As measured, unstrained GaSe (γ, R3m) has a = 3.755, c = 23.92 Å. PBE+D3(BJ) gives γ-GaSe (under -1.5% of biaxial strain in the (0001) plane) a lattice constant a of 3.717 Å and a unit cell dimension c of 24.05 Å.
optB88-vdW gives In2GaAs3(100) (I-4m2) (4.2 Å film) an electron affinity (EA) of 3.91 eV.
PBEsol gives Al2ClF5 (I4/mmm) a volume per atom of 13.4 A^3/atom.
PET-OMat-S (machine-learned potential) predicts that a neutral iodine-site vacancy in LiPbOI (C2/m) (24-atom cell, from the pure elements) has a ΔEf of 2.51 eV.
MACE-MPA-0 (machine-learned potential) gives AgZn3(11-20) (P-6m2) (7.2 Å film) an E_surf of 0.75 J/m².
PBEsol+D3(BJ) predicts that a neutral magnesium-site vacancy in post-perovskite MgGeO3 (30-atom cell) has a total magnetic moment per cell of 2 μ_B and a max. atomic spin moment ms of 0.364 μ_B.
SevenNet-l3i5 (machine-learned potential) predicts that Sn2GeSi (P3m1) has a volume per atom of 28.3 A^3/atom.
Experimentally, ZnS (cubic, F-43m) has an electron affinity of 3.9 eV (298 K). HSE06@PBE predicts that 6H-ZnS(10-10) (4.4 Å film) has an electron affinity (EA) of 3.96 eV.
Experiment gives WSe2 (P63/mmc) a band gap of 1.2 eV (layer-type). r²SCANh gives 2H-WSe2 (P63/mmc) a calculated largest gap near EF of 1.490 eV and a calculated gap between the highest occupied and lowest unoccupied levels of 1.490 eV.
PBE+D3(BJ) gives a neutral arsenic-site vacancy (site 2 of 3) in In4PAs3 (P3m1) (32-atom cell) a calculated gap between the highest occupied and lowest unoccupied levels of 0.000 eV.
PET-OMat-S+D3(BJ) (machine-learned potential) predicts that a neutral Ga-on-S antisite in In3GaSe3S (P3m1) (32-atom cell, from the pure elements) has a ΔEf of 3.00 eV.
LDA gives GeSi2N4 (P21/m) a calculated band gap Eg of 3.62 eV.